Within HSE06, B on P's site in zinc-blende InP [F-43m] (charge -2) is found to have a d_B–In (4 nearest In) of 2.26 Å and a force constant k of the B–In stretch (4 nearest In atoms) of 7.4 eV/Å².

Within PBEsol + Landauer transport, the C11b MoSi2 (112)[1-10] symmetric tilt GB with Mg on Mo sites (1.22 solute atoms per nm²) (remark: the same calculation in r2SCAN missed its lab check on pure metals' clean boundaries; the functionals differ widely on the added resistance; may not be converged; sensitive to the cell, as the crystal has few channels) is found to have an additional specific resistance due to the solute of -1 fΩ m², an ASR (area-specific resistance) of 12.7 fΩ m², a ⟨R⟩, average electron reflection probability of 64.7 % and a Landauer–Büttiker conductance per unit area of 0.05093 ×10¹⁵ S/m².

An O atom (bonded to 3 In and 1 Ga; 2.69 Å from the defect) at interstitial H (charge -1; as H on metal; nearest metals In at 1.8 Å, In at 2.2 Å, In at 2.5 Å, In at 3.0 Å and In at 3.2 Å) in amorphous indium gallium oxide with an atomic In:Ga ratio of 2:1 was studied in LAK on r²SCAN geometries (remark: such values missed their lab check; a learned potential made the glass; usually not the lowest form at this charge; includes a lasting rearrangement of the glass), where its nuclear quadrupole coupling constant C_Q of ¹⁷O equals -2.32 MHz.

Within HSE06-D3(BJ)//r²SCAN+rVV10, the reaction H* + H* → H2(g) (recombinative desorption) at the two atoms of one dimer (Si-H and Si-H) on otherwise clean Si(001)-2×1 under −1.5% in-plane strain (2.29 nm² cell) (remark: not checked against measurements) is found to have a reaction energy including product desorption of 2.01 eV, a reaction energy with products still adsorbed of 1.90 eV and a desorption energy of the gaseous product of 0.11 eV.

Within ωB97M-V//ωB97X-D3(BJ), the gas-phase dissociation 4-NCC6H4NH2⁻ → C7H5N2⁻ (SMILES N#Cc1ccc([NH])cc1) + H (parent molecule: 4-aminobenzonitrile) (remark: not checked against measurements; more diffuse functions might bind the anion more; the ion is at best metastable; a dipole-bound anion wouldn't show in this basis) is found to have a ΔE_diss(0 K) of 1.31 eV.

H2S adsorbed on bare rutile-phase TiO2(110) (coverage 0.87 per nm², intact) was studied in ωB97M-V//r²SCAN+rVV10 (remark: not checked against measurements; depends on the slab's thickness), where its electronic adsorption energy ΔE_ads, exothermic negative equals -0.79 eV.

Within r²SCAN, an O atom (bonded to 1 In, 1 Ga and 1 Zn; 3.59 Å from the defect) at interstitial H (charge -1; as a hydroxyl; nearest metals Ga at 2.4 Å, Ga at 2.5 Å, Ga at 2.5 Å, Ga at 2.7 Å and In at 3.3 Å) in amorphous In-Ga-Zn oxide (In:Ga:Zn = 1:3:2) (remark: such values missed their lab check; a learned potential made the glass; it may ionize in a larger cell; metals trap two of the electrons, and in HSE06 such forms are almost never as stable as charge +1) is found to have a nuclear quadrupole coupling constant C_Q of ¹⁷O of -4.38 MHz and an EFG asymmetry parameter η of 0.65.

Within rev-vdW-DF2, the reaction NH2* → NH* + H* on Si-terminated ZrSi2(021) (axes c < a < b) (remark: this method missed its lab check) is found to have a transition-state energy relative to the adsorbed reactant of 1.25 eV.

Within ωB97M(2)//PBE0-D3(BJ), the gas-phase reaction GaMe3(thf) → GaMe3 + THF (thf: tetrahydrofuran) (remark: this method missed its lab check) is found to have a bond dissociation enthalpy at 298 K of 62.5 kJ mol⁻¹.

Within PBE0-D3(BJ)/SMD//B3LYP-D4, H2O2-mediated Al–O bond scission in the Al2O3 model cluster Al(OH)F(H2O)-OAl(OH)2(H2O) in water without cleavage of the etchant's O–O bond (3 further explicit waters, etchant at 1 mol/L, a path on which the metal first binds the new group) (remark: this method missed its lab check; includes the metal's uptake of water; the metal may hold too few waters; forms with a further bridge, which can be much lower, were left out) is found to have a free energy of the pre-reaction complex with respect to the isolated reactants at 25 °C of -14.5 kJ mol⁻¹, a Gibbs free energy change at 25 °C from the separated reactants to transition state 1 (Al-O bond-forming step) of 6.3 kJ mol⁻¹, a Gibbs energy change at 25 °C from the separated reactants to the first intermediate (bond uncleaved, metal bearing a new group other than water) of -6.4 kJ mol⁻¹, a Gibbs free energy of TS2 (3 H transfers) relative to the separated reactants at 25 °C of 9.8 kJ mol⁻¹, a second-intermediate free energy referenced to the free reactants (bond not yet broken, entering group other than water bonded to the metal, 25 °C) of -12.4 kJ mol⁻¹ and a Gibbs free energy of TS3 (Al-O bond cleavage) relative to the separated reactants at 25 °C of 25.3 kJ mol⁻¹.

Within PBEsol, N at the symmetric [1-210] tilt grain boundary with (20-21) boundary plane in hcp Ru (one solute atom per 0.72 nm²) (remark: the same calculation in r2SCAN missed its lab check) is found to have a minimum segregation energy over all sites, relative to an interstitial site in bulk Ru (negative if bound) of -1.32 eV.

Within rev-vdW-DF2//r²SCAN+rVV10, the reaction imidazole → N2C3H3* + H* (by N-H scission, opening one of the surface's Si-O bonds) on amorphous SiO2 with 4.1×10¹⁴ OH/cm² (1.45 nm² cell) (remark: r2SCAN+rVV10 missed its lab check on barriers; one patch of a glass that a learned potential made; the slab has a lower form) is found to have a transition-state energy relative to the adsorbed state of 2.25 eV and an apparent activation energy relative to the separated reactants of 0.97 eV.

Within HSE06 on r²SCAN+rVV10 geometries, B3-type ZnO with Be at 4.17% cation-site occupancy (stress-free, one quasi-random Zn46Be2O48 cell) (remark: not checked against measurements) is found to have a VBO vs. wurtzite phase, anion-site alignment of 0.00 eV and a conduction band minimum relative to that of the wurtzite phase, anion-aligned of -0.11 eV.

HfCl4 adsorbed on bare Ni(111) (coverage 1.20 per nm², intact) was studied in vdW-DF2 (remark: the same calculation in r2SCAN+rVV10 missed its lab check), where its electronic adsorption energy ΔE_ads, exothermic negative equals -0.80 eV.

interstitial O in amorphous InGaZnO4 (cooled at 270 K/ps) (at a site where it rests at charge 0 as a peroxide ion, with O bonded to In at 2.18 Å, In at 2.21 Å, and O bonded to In at 2.11 Å) was studied in HSE06 (remark: a learned potential made the glass; not checked against measurements, and a related check on crystals missed; one site in one model), where its (0/2-) defect level above the top of the valence band equals 1.75 eV.

Within LAK + Boltzmann transport with a constant mean free path, SrAu3Al2 [Pnma] (r2SCAN structure, axes b < c < a) (remark: the same calculation in r2SCAN missed its lab check) is found to have an apparent charge-carrier density from the modulus of the mean Hall constant at 295 K of 1.78 ×10²² cm⁻³ and a carrier Hall mobility normalised to a mean free path of 1 nm at 295 K of 1.54 cm2/V·s.